Relaxed structures from a DFT study of interstitial O at the perfect basal screw dislocation in GaN (P63mc)

They can include metastable forms and reference structures, such as a clean host or a free molecule. Learned potentials proposed many of the starting structures, and made any amorphous part.

The defect in the perfect supercell (Ga288N288O, charge +1, net moment 1 μB), relaxed in r2SCAN:
577
Lattice="16.5425 -15.5511 0 16.5425 15.5511 0 0 0 12.7345" pbc="T T T"
Ga 18.378 -10.413 0.013
N 18.38 -8.449 0.005
Ga 14.71 -7.79 0.002
N 14.71 -5.837 0.001
N 7.364 -3.236 -0.001
N 20.225 9.726 -0.001
N 18.392 12.313 0
Ga 17.436 -13.187 1.514
N 15.546 -13.636 1.582
N 17.47 -11.144 1.6
N 11.945 -11.012 1.587
Ga 15.645 -10.414 1.588
Ga 21.16 -10.345 1.586
N 15.635 -8.452 1.589
N 10.112 -8.419 1.589
N 21.143 -8.407 1.592
Ga 11.949 -7.781 1.589
Ga 17.464 -7.789 1.588
Ga 22.982 -7.771 1.59
N 6.439 -5.824 1.59
N 11.953 -5.83 1.589
N 17.464 -5.838 1.59
N 22.974 -5.823 1.589
Ga 10.117 -5.19 1.59
Ga 15.628 -5.192 1.589
Ga 21.134 -5.19 1.589
Ga 26.643 -5.19 1.589
N 4.609 -3.228 1.591
N 10.119 -3.237 1.591
N 15.627 -3.24 1.59
N 21.132 -3.238 1.589
N 26.634 -3.237 1.589
Ga 6.454 -2.597 1.591
Ga 11.959 -2.6 1.59
Ga 17.463 -2.596 1.589
Ga 22.967 -2.596 1.589
Ga 28.467 -2.603 1.588
N 6.466 -0.64 1.592
N 11.961 -0.646 1.59
N 17.464 -0.643 1.589
N 22.966 -0.643 1.589
N 28.456 -0.645 1.587
Ga 4.64 -0.003 1.587
Ga 10.129 -0.007 1.591
Ga 15.629 -0.004 1.59
Ga 21.131 -0.002 1.589
Ga 26.618 -0.005 1.588
Ga 31.828 -0.002 1.579
N 1.337 0.117 1.635
N 10.118 1.947 1.591
N 15.627 1.95 1.59
N 26.637 1.949 1.588
N 4.595 1.955 1.592
N 21.134 1.952 1.589
Ga 6.463 2.591 1.588
Ga 11.957 2.586 1.59
Ga 17.464 2.59 1.589
Ga 22.97 2.59 1.588
Ga 28.471 2.589 1.586
N 6.443 4.541 1.592
N 11.951 4.538 1.59
N 17.463 4.545 1.59
N 22.975 4.543 1.589
Ga 10.115 5.179 1.59
Ga 15.625 5.18 1.59
Ga 21.138 5.181 1.589
Ga 26.648 5.18 1.588
N 10.107 7.13 1.59
N 15.622 7.136 1.59
N 21.14 7.136 1.59
Ga 11.945 7.765 1.589
Ga 17.46 7.771 1.59
Ga 22.98 7.771 1.589
N 11.939 9.718 1.589
N 17.454 9.735 1.591
Ga 15.585 10.318 1.588
Ga 21.147 10.361 1.59
N 15.55 12.256 1.587
Ga 17.401 12.796 1.584
N 16.956 14.67 1.587
Ga 14.675 -12.954 3.182
N 14.702 -11.015 3.183
N 20.237 -10.992 3.185
Ga 12.861 -10.37 3.178
Ga 18.376 -10.403 3.161
N 12.87 -8.421 3.179
N 18.382 -8.447 3.176
N 23.896 -8.417 3.182
Ga 9.194 -7.78 3.181
Ga 14.71 -7.79 3.174
Ga 20.216 -7.781 3.182
N 9.197 -5.827 3.182
N 14.71 -5.837 3.178
N 20.216 -5.831 3.182
N 25.728 -5.828 3.182
Ga 7.361 -5.19 3.182
Ga 12.873 -5.193 3.181
Ga 18.38 -5.188 3.18
Ga 23.891 -5.185 3.182
N 7.364 -3.235 3.183
N 12.874 -3.24 3.182
N 18.379 -3.237 3.181
N 23.884 -3.234 3.182
N 29.378 -3.245 3.185
Ga 3.703 -2.609 3.187
Ga 9.206 -2.599 3.183
Ga 14.711 -2.598 3.181
Ga 20.215 -2.595 3.18
Ga 25.719 -2.597 3.182
N 31.134 -0.66 3.237
N 3.799 -0.641 3.23
N 9.213 -0.645 3.184
N 14.713 -0.645 3.181
N 20.216 -0.642 3.181
N 25.715 -0.643 3.184
Ga 7.384 -0.006 3.186
Ga 12.878 -0.006 3.182
Ga 18.38 -0.002 3.181
Ga 23.878 -0.003 3.182
Ga 29.317 -0.003 3.211
N 7.364 1.949 3.185
N 12.873 1.948 3.182
N 29.385 1.949 3.185
N 18.38 1.951 3.181
N 23.886 1.951 3.181
Ga 9.208 2.588 3.183
Ga 14.71 2.588 3.182
Ga 20.217 2.591 3.181
Ga 25.721 2.59 3.181
Ga 3.814 2.654 3.203
N 9.197 4.54 3.183
N 14.708 4.542 3.182
N 20.219 4.546 3.181
N 25.731 4.542 3.18
Ga 7.364 5.185 3.184
Ga 12.869 5.176 3.182
Ga 18.382 5.183 3.181
Ga 23.893 5.181 3.181
N 12.862 7.128 3.183
N 18.382 7.14 3.182
N 23.897 7.135 3.181
Ga 9.192 7.772 3.182
Ga 14.699 7.76 3.187
Ga 20.223 7.771 3.182
N 14.69 9.711 3.194
N 20.225 9.73 3.183
Ga 12.85 10.353 3.184
Ga 18.387 10.351 3.187
N 18.393 12.327 3.178
Ga 14.667 12.934 3.186
O 18.487 -13.512 3.322
Ga 2.053 0.052 3.367
N 15.639 -13.602 4.754
N 11.945 -11.009 4.772
N 17.465 -10.999 4.779
Ga 15.614 -10.362 4.771
Ga 21.153 -10.35 4.787
N 10.113 -8.418 4.772
N 15.626 -8.42 4.772
N 21.14 -8.41 4.776
Ga 11.951 -7.781 4.772
Ga 17.466 -7.785 4.767
Ga 22.981 -7.773 4.774
N 6.44 -5.825 4.775
N 11.954 -5.83 4.773
N 17.465 -5.835 4.77
N 22.973 -5.824 4.773
Ga 10.117 -5.191 4.774
Ga 15.627 -5.193 4.77
Ga 21.135 -5.186 4.772
Ga 26.643 -5.19 4.775
N 4.609 -3.234 4.78
N 10.12 -3.238 4.775
N 15.627 -3.24 4.772
N 21.132 -3.235 4.772
N 26.635 -3.238 4.776
Ga 6.456 -2.604 4.78
Ga 11.959 -2.599 4.773
Ga 17.462 -2.596 4.772
Ga 22.968 -2.594 4.774
Ga 28.467 -2.603 4.779
N 0.941 -0.611 4.764
N 6.491 -0.649 4.793
N 11.962 -0.646 4.774
N 17.464 -0.643 4.772
N 22.966 -0.642 4.774
N 28.444 -0.65 4.799
Ga 4.685 -0.005 4.827
Ga 10.129 -0.006 4.776
Ga 15.629 -0.004 4.772
Ga 21.13 -0.002 4.773
Ga 26.616 -0.003 4.784
Ga 32.154 -0.004 4.755
N 10.12 1.947 4.775
N 26.639 1.95 4.774
N 4.626 1.951 4.793
N 15.627 1.95 4.773
N 21.133 1.952 4.773
Ga 6.476 2.597 4.788
Ga 11.959 2.587 4.774
Ga 17.464 2.59 4.773
Ga 22.97 2.59 4.773
Ga 28.471 2.593 4.777
N 6.442 4.545 4.777
N 11.952 4.54 4.775
N 17.465 4.545 4.773
N 22.975 4.544 4.773
Ga 10.117 5.18 4.775
Ga 15.627 5.178 4.774
Ga 21.137 5.182 4.773
Ga 26.648 5.181 4.772
N 10.108 7.132 4.774
N 15.626 7.133 4.776
N 21.14 7.138 4.774
Ga 11.946 7.769 4.775
Ga 17.462 7.772 4.775
Ga 22.98 7.771 4.774
N 11.939 9.722 4.778
N 17.462 9.731 4.774
Ga 15.621 10.363 4.772
Ga 21.147 10.36 4.778
N 15.628 12.327 4.767
Ga 17.465 12.958 4.766
Ga 17.429 -12.908 4.869
N 18.398 -13.602 6.37
Ga 14.695 -12.963 6.365
N 14.707 -11.015 6.361
N 20.225 -11.005 6.367
Ga 12.864 -10.371 6.364
Ga 18.392 -10.352 6.372
N 12.871 -8.421 6.364
N 18.384 -8.412 6.364
N 23.896 -8.416 6.366
Ga 9.194 -7.781 6.365
Ga 14.707 -7.778 6.364
Ga 20.222 -7.769 6.368
N 9.198 -5.828 6.366
N 14.709 -5.829 6.364
N 20.218 -5.823 6.365
N 25.727 -5.827 6.367
Ga 7.362 -5.192 6.368
Ga 12.872 -5.189 6.364
Ga 18.38 -5.187 6.363
Ga 23.89 -5.185 6.366
N 7.366 -3.238 6.371
N 12.874 -3.238 6.365
N 18.378 -3.236 6.364
N 23.885 -3.234 6.366
N 29.408 -3.233 6.363
Ga 3.687 -2.598 6.37
Ga 9.207 -2.601 6.369
Ga 14.711 -2.598 6.364
Ga 20.214 -2.594 6.364
Ga 25.72 -2.597 6.367
N 3.691 -0.637 6.373
N 9.22 -0.647 6.372
N 14.714 -0.645 6.364
N 20.214 -0.642 6.364
N 25.712 -0.644 6.373
N 31.254 -0.638 6.358
Ga 1.852 -0.005 6.397
Ga 7.395 -0.006 6.383
Ga 12.88 -0.006 6.365
Ga 18.378 -0.002 6.364
Ga 23.878 -0.002 6.368
Ga 29.401 -0.009 6.364
N 7.374 1.948 6.375
N 12.875 1.948 6.365
N 29.409 1.946 6.358
N 18.38 1.951 6.365
N 23.887 1.951 6.365
Ga 3.697 2.6 6.379
Ga 9.213 2.59 6.37
Ga 14.712 2.588 6.365
Ga 20.216 2.591 6.364
Ga 25.722 2.59 6.366
N 9.198 4.542 6.367
N 14.709 4.542 6.366
N 20.219 4.545 6.365
N 25.731 4.542 6.364
Ga 7.364 5.186 6.37
Ga 12.873 5.18 6.365
Ga 18.382 5.183 6.365
Ga 23.893 5.181 6.365
N 12.869 7.134 6.365
N 18.382 7.139 6.365
N 23.898 7.135 6.365
Ga 9.192 7.773 6.366
Ga 14.705 7.773 6.365
Ga 20.22 7.774 6.366
N 14.704 9.73 6.364
N 20.22 9.731 6.367
Ga 12.863 10.362 6.364
Ga 18.383 10.367 6.366
N 18.384 12.331 6.36
Ga 14.701 12.956 6.364
N 15.629 -13.6 7.949
Ga 17.464 -12.954 7.961
N 11.948 -11.013 7.954
N 17.466 -11.006 7.954
Ga 15.624 -10.368 7.955
Ga 21.148 -10.364 7.961
N 10.113 -8.419 7.956
N 15.627 -8.42 7.955
N 21.14 -8.416 7.957
Ga 11.951 -7.78 7.956
Ga 17.461 -7.772 7.957
Ga 22.978 -7.775 7.957
N 6.437 -5.826 7.958
N 11.955 -5.829 7.956
N 17.463 -5.825 7.956
N 22.972 -5.825 7.956
Ga 10.118 -5.191 7.957
Ga 15.625 -5.186 7.956
Ga 21.135 -5.182 7.957
Ga 26.648 -5.188 7.956
N 4.603 -3.231 7.96
N 10.122 -3.239 7.958
N 15.626 -3.236 7.957
N 21.131 -3.232 7.956
N 26.648 -3.234 7.955
Ga 6.447 -2.599 7.96
Ga 11.96 -2.599 7.958
Ga 17.463 -2.596 7.957
Ga 22.966 -2.594 7.956
Ga 28.484 -2.598 7.955
N 0.919 -0.644 7.963
N 6.451 -0.643 7.961
N 11.968 -0.646 7.958
N 17.464 -0.643 7.957
N 22.961 -0.642 7.955
N 28.486 -0.644 7.954
Ga 4.617 -0.002 7.966
Ga 10.138 -0.005 7.96
Ga 15.629 -0.005 7.957
Ga 21.127 -0.002 7.956
Ga 26.642 -0.005 7.955
Ga 32.162 -0.003 7.956
N 10.127 1.948 7.958
N 15.627 1.949 7.957
N 26.649 1.948 7.954
N 4.612 1.951 7.959
N 21.132 1.952 7.956
Ga 6.453 2.592 7.961
Ga 11.963 2.589 7.958
Ga 17.463 2.59 7.957
Ga 22.967 2.591 7.955
Ga 28.484 2.586 7.953
N 6.44 4.543 7.958
N 11.955 4.542 7.957
N 17.464 4.545 7.957
N 22.974 4.544 7.956
Ga 10.119 5.182 7.958
Ga 15.627 5.182 7.957
Ga 21.137 5.182 7.957
Ga 26.651 5.18 7.955
N 10.112 7.134 7.957
N 15.626 7.138 7.957
N 21.139 7.137 7.957
Ga 11.949 7.772 7.957
Ga 17.463 7.776 7.957
Ga 22.979 7.771 7.957
N 11.946 9.726 7.956
N 17.463 9.734 7.957
Ga 15.622 10.365 7.957
Ga 21.144 10.363 7.959
N 15.623 12.321 7.956
Ga 17.461 12.949 7.961
N 18.393 -13.601 9.529
Ga 14.697 -12.963 9.543
N 14.704 -11.013 9.544
N 20.224 -11.006 9.55
Ga 12.864 -10.371 9.545
Ga 18.388 -10.354 9.544
N 12.87 -8.42 9.547
N 18.385 -8.41 9.546
N 23.896 -8.416 9.548
Ga 9.194 -7.781 9.548
Ga 14.706 -7.777 9.547
Ga 20.222 -7.769 9.547
N 9.197 -5.828 9.549
N 14.709 -5.828 9.548
N 20.218 -5.822 9.548
N 25.728 -5.827 9.546
Ga 7.361 -5.192 9.548
Ga 12.872 -5.189 9.549
Ga 23.89 -5.186 9.547
N 7.365 -3.238 9.548
N 12.874 -3.238 9.55
N 18.378 -3.236 9.549
N 23.885 -3.234 9.546
N 29.407 -3.234 9.548
Ga 9.206 -2.6 9.549
Ga 20.214 -2.595 9.549
Ga 25.72 -2.597 9.543
N 9.217 -0.647 9.546
N 20.214 -0.642 9.549
N 25.711 -0.644 9.536
N 31.251 -0.639 9.549
Ga 1.846 -0.002 9.542
Ga 7.39 -0.005 9.542
Ga 18.379 -0.003 9.549
Ga 23.878 -0.002 9.543
Ga 29.401 -0.007 9.545
N 7.375 1.948 9.545
N 29.406 1.946 9.545
N 18.38 1.951 9.549
N 23.887 1.951 9.545
Ga 3.692 2.595 9.548
Ga 9.212 2.59 9.547
Ga 14.712 2.588 9.549
Ga 20.216 2.591 9.548
Ga 25.722 2.59 9.542
N 9.199 4.542 9.548
N 14.709 4.542 9.548
N 20.219 4.545 9.548
N 25.732 4.542 9.546
Ga 7.365 5.186 9.548
Ga 12.872 5.18 9.549
Ga 18.382 5.182 9.548
Ga 23.893 5.181 9.547
N 12.868 7.134 9.548
N 18.382 7.137 9.548
N 23.898 7.134 9.548
Ga 9.192 7.773 9.548
Ga 14.705 7.772 9.548
Ga 20.22 7.773 9.549
N 14.704 9.728 9.548
N 20.22 9.729 9.55
Ga 12.863 10.362 9.548
Ga 14.701 12.956 9.549
Ga 18.379 -5.188 9.551
Ga 3.685 -2.597 9.552
Ga 14.711 -2.598 9.55
N 3.688 -0.638 9.552
N 14.714 -0.645 9.55
Ga 12.881 -0.006 9.551
N 12.875 1.948 9.55
Ga 18.383 10.367 9.55
N 18.383 12.327 9.556
N 15.629 -13.598 11.138
Ga 17.456 -12.92 11.088
N 11.946 -11.009 11.136
N 17.457 -10.986 11.127
Ga 15.617 -10.363 11.135
Ga 21.153 -10.352 11.132
N 10.112 -8.418 11.14
N 15.623 -8.417 11.139
N 21.141 -8.408 11.137
Ga 11.951 -7.781 11.14
Ga 17.465 -7.79 11.146
Ga 22.98 -7.773 11.14
N 6.44 -5.826 11.141
N 11.954 -5.83 11.14
N 17.465 -5.836 11.143
N 22.974 -5.824 11.14
Ga 10.117 -5.191 11.141
Ga 15.627 -5.194 11.143
Ga 21.135 -5.187 11.142
Ga 26.643 -5.191 11.138
N 4.607 -3.236 11.139
N 10.12 -3.238 11.141
N 15.627 -3.241 11.142
N 21.132 -3.235 11.14
N 26.634 -3.239 11.135
Ga 6.452 -2.603 11.139
Ga 11.958 -2.599 11.141
Ga 17.462 -2.597 11.141
Ga 22.968 -2.595 11.138
Ga 28.467 -2.603 11.13
N 28.44 -0.65 11.107
N 6.482 -0.649 11.13
N 11.962 -0.646 11.141
N 17.464 -0.644 11.141
N 22.966 -0.642 11.137
Ga 4.67 0 11.108
Ga 10.129 -0.006 11.141
Ga 15.629 -0.004 11.142
Ga 21.13 -0.002 11.139
Ga 26.614 -0.003 11.125
N 10.12 1.947 11.142
N 15.627 1.95 11.141
N 4.632 1.953 11.128
N 21.134 1.952 11.14
N 26.637 1.95 11.134
Ga 6.466 2.597 11.132
Ga 11.959 2.587 11.141
Ga 17.464 2.589 11.141
Ga 22.97 2.59 11.138
Ga 28.47 2.593 11.128
N 6.444 4.546 11.139
N 11.952 4.539 11.139
N 17.465 4.544 11.14
N 22.975 4.544 11.139
Ga 10.116 5.18 11.14
Ga 15.627 5.177 11.139
Ga 21.138 5.181 11.139
Ga 26.649 5.181 11.138
N 10.108 7.132 11.14
N 15.625 7.131 11.137
N 21.14 7.136 11.14
Ga 11.945 7.768 11.138
Ga 17.461 7.769 11.139
Ga 22.98 7.771 11.14
N 11.938 9.721 11.134
N 17.46 9.726 11.139
Ga 15.621 10.361 11.14
Ga 21.146 10.36 11.138
N 15.626 12.322 11.144
N 0.937 -0.625 11.169
Ga 32.159 0.001 11.151
Ga 17.464 12.962 11.153
N 18.457 -13.506 12.621
Ga 2.039 0.122 12.57
Ga 14.671 -12.956 12.708
N 14.703 -11.014 12.727
N 20.245 -10.978 12.732
Ga 12.862 -10.37 12.731
N 12.869 -8.421 12.732
N 23.895 -8.417 12.733
Ga 9.194 -7.78 12.732
Ga 20.214 -7.785 12.732
N 9.197 -5.827 12.733
N 20.216 -5.833 12.732
N 25.728 -5.828 12.731
Ga 7.361 -5.19 12.732
Ga 12.873 -5.193 12.733
Ga 18.38 -5.19 12.733
Ga 23.891 -5.185 12.731
N 12.874 -3.24 12.733
N 18.379 -3.238 12.733
N 23.884 -3.234 12.731
N 29.376 -3.246 12.725
Ga 3.694 -2.604 12.731
Ga 9.205 -2.599 12.732
Ga 14.711 -2.599 12.732
Ga 20.215 -2.596 12.732
Ga 25.719 -2.597 12.729
N 3.776 -0.65 12.703
N 31.127 -0.662 12.664
N 9.212 -0.645 12.733
N 14.713 -0.645 12.733
N 20.216 -0.643 12.732
N 25.715 -0.643 12.726
Ga 7.383 -0.006 12.73
Ga 12.878 -0.006 12.733
Ga 18.38 -0.003 12.732
Ga 23.878 -0.003 12.73
Ga 29.314 -0.003 12.694
N 7.365 1.948 12.732
N 12.873 1.948 12.733
N 29.38 1.948 12.721
N 18.381 1.951 12.732
N 23.886 1.95 12.73
Ga 3.738 2.645 12.708
Ga 9.207 2.588 12.733
Ga 14.71 2.588 12.733
Ga 20.217 2.591 12.732
Ga 25.721 2.59 12.729
N 9.197 4.54 12.732
N 14.708 4.542 12.732
N 20.219 4.545 12.732
N 25.731 4.542 12.73
Ga 7.363 5.185 12.731
Ga 12.869 5.176 12.732
Ga 18.382 5.182 12.732
Ga 23.893 5.181 12.731
N 12.862 7.128 12.731
N 18.382 7.139 12.733
N 23.897 7.134 12.732
Ga 9.191 7.772 12.732
Ga 14.699 7.759 12.726
Ga 20.223 7.769 12.732
N 14.689 9.71 12.718
Ga 18.387 10.347 12.726
Ga 12.85 10.352 12.728
Ga 14.665 12.934 12.72
